Formula  Space group  System  Functional  Remark  Result
Ta$_{3}$Nb$_{2}$N$_{5}$  P$\bar{6}$m2, no. 187  neutral Ta antisite on the Nb site (TaNb), vs. pure elements, 40 atoms/cell  r2SCAN-L  doubtful: it includes the strain energy of another functional's geometry  ΔE$_{f}$ 0.04 eV
Ti$_{8}$MnCu$_{3}$  P4/mmm, no. 123  -  SCAN+rVV10  -  average DOS within approximately ±0.4 eV of the Fermi level 0.916 states/eV per atom
Zr5Ti2N7  R-3m  W substituting for Ti, 16.7% W  r²SCAN  -  average DOS within approximately ±0.4 eV of the Fermi level 0.357 states/eV per atom
V12CoPd3  Fm-3  -  r²SCAN  -  atomic volume 13.4 Å3/atom
Cu3Au-type TiIr$_{3}$  -  substitutional W impurity at the Ir site (WIr), doped with 16.7% tungsten  WC  -  average DOS within approximately ±0.4 eV of the Fermi level 0.827 states/eV per atom
SrScIn  -  thin film exposing the (100) face, around 7 Å in thickness, indices relative to the ordered structure's axes, outermost In exchanged for Mg  GGA-PBEsol  -  average DOS within approximately ±0.2 eV of the Fermi level 1.375 states/eV per atom
nickel tungstate (NiWO$_{4}$)  P2$_{1}$/c, no. 14  (010) surface plane, d$_{slab}$ = 9.3 Å  GGA-PBEsol  -  maximum atom-resolved spin moment 1.509 Bohr magnetons
In$_{3}$Al$_{2}$Sb$_{5}$  R3m, no. 160  substitutional Ga impurity at the Al site (GaAl) (site 2 of 2), 1 out of 8  GGA-PBEsol  -  substitution energy 0.05 eV
LaAgAl$_{4}$Ge$_{2}$ (10$\bar{1}$0)  R$\bar{3}$m, no. 166  d$_{slab}$ = 6.1 Å  GGA-PBEsol  -  surface energy per unit area 1.20 J/m²
Sc$_{3}$Pd$_{4}$Ag  R$\bar{3}$m, no. 166  substitutional Ni impurity at the Pd site (NiPd) (next to 3 Ag, 6 Pd and 5 Sc), 1 out of 16  GGA-PBEsol  -  average DOS within approximately ±0.4 eV of the Fermi level 0.598 states/eV per atom
CaYO$_{2}$Cl (010)  C2/m, no. 12  d$_{slab}$ = 5.9 Å  HSE  -  theoretical VBM–CBM gap 4.69 eV
MgAs$_{2}$O$_{6}$  P$\bar{3}$1m, no. 162  -  GGA-PBEsol  -  E$_{form}$ -1.67 eV per atom
Ru$_{2}$GaB  P2$_{1}$/m, no. 11  substitutional Si impurity at the Ga site (SiGa), 1 out of 8  GGA-PBEsol  -  average DOS within approximately ±0.4 eV of the Fermi level 0.428 states/eV per atom
In$_{3}$AlN$_{3}$As  Pm, no. 6  substitutional P impurity at the As site (PAs), 1 out of 4  LDA  doubtful: it includes the strain energy of another functional's geometry  substitution energy -0.42 eV
CoIrAl$_{2}$O$_{8}$  Immm, no. 71  -  MACE-MPA-0 (machine-learned potential)  -  Voigt–Reuss–Hill shear modulus 72.13 GPa; Young's modulus (Voigt–Reuss–Hill average) 186.6 GPa; ω$_{max}$(Γ) of the simulation cell 731.0 cm^-1; mixing enthalpy with respect to Cmmm IrAlO$_{4}$ and Cmmm CoAlO$_{4}$ -51.27 meV atom⁻¹; ν$_{H}$ 0.293; longitudinal sound velocity v$_{l}$ (polycrystalline) 6.344 km/s
Sr$_{8}$BiSb$_{5}$  I$\bar{4}$, no. 82  neutral Bi antisite on the Sb site (BiSb) (site 1 of 2), vs. pure elements, 28 atoms/cell  HSE  doubtful: it includes the strain energy of another functional's geometry  ΔE$_{f}$ 0.28 eV
ScAg$_{2}$In$_{4}$  P4/mmm, no. 123  -  HSE  -  average DOS within approximately ±0.4 eV of the Fermi level 0.309 states/eV per atom
BiGaO$_{3}$  Cm, no. 8  -  r²SCAN  -  a-axis length 5.256 Å; lattice parameter b 5.232 Å; c-axis length 4.744 Å
Ti$_{6}$PdIn  Pm$\bar{3}$, no. 200  substitutional Au impurity at the Pd site (AuPd), 1 out of 4  r²SCAN  -  a-axis length 5.139 Å; ⟨d⟩ from the doped site to its 12 NNs 2.873 Å; ΔV/V (per-atom volumes) 0.302 %
infinite-layer SrCuO2  P4/mmm  Sb substituting for Cu, 25% Sb  PBEsol+SOC  doubtful: the average over energy may be far from the value at the Fermi level itself, and can even change the other way  average DOS within approximately ±0.4 eV of the Fermi level 0.179 states/eV per atom
Ta$_{4}$Nb$_{4}$CN$_{3}$  P3m1, no. 156  neutral C self-interstitial (C$_\text{i}$), supercell of 48 atoms  GGA-PBEsol  -  average DOS within approximately ±0.4 eV of the Fermi level 0.419 states/eV per atom
BaNi$_{2}$Ge  R$\bar{3}$m, no. 166  -  MACE-MPA-0 (machine-learned potential)  -  C44 5.77 GPa; ν$_{H}$ 0.336; longitudinal sound velocity v$_{l}$ (polycrystalline) 3.587 km/s; isotropic aggregate V$_{S}$ 1.783 km/s; Debye temperature Θ$_{D}$ from the average sound velocity 215.0 K
anorpiment (arsenic trisulfide)  P$\bar{1}$, no. 2  substitutional Pb impurity at the As site (PbAs) (site 1 of 4), 1 out of 16  LDA  doubtful: it includes the strain energy of another functional's geometry  substitution energy 0.17 eV
NaAuI$_{3}$ (100)  C2/m, no. 12  d$_{slab}$ = 11.0 Å  mBEEF  -  theoretical direct band gap 0.733 eV